Calculated properties

compound  space group  case  theory  result
MgRuIrSn (110) surface  F4̄3m  4.4 Å thick film  r2SCAN meta-GGA  mean nearest-neighbour distance 2.629 Å; slab thickness d between the centres of the outermost atoms 3.230 Å; minimum nearest-neighbour distance 2.559 Å
BaIrRhO₆  P312  neutral Li in an interstitial position, 27-atom simulation cell  r2SCAN meta-GGA  maximum host-atom displacement 0.199 Å
Mg₄YCu₂ (101̄1) surface  R3̄m  8.1 Å thick film  DFT (PBEsol)  WF 3.63 eV
NbCo₄Ni  F4̄3m  neutral Nb-on-Ni antisite defect, 24-atom simulation cell  r2SCAN meta-GGA  average outward displacement of the defect's nearest neighbors 0.046 Å; maximum host-atom displacement 0.087 Å